CoFe7Mo12O48 (space group P1); r2SCAN+U; cell volume per atom 16 Å^3/atom